We ran LDA on the (010) surface of MoSi2C3 (Imm2) (9.7 Å film) (remark: doubtful: it includes the strain energy of another functional's geometry) and found that its surface energy is 1.7 J/m^2.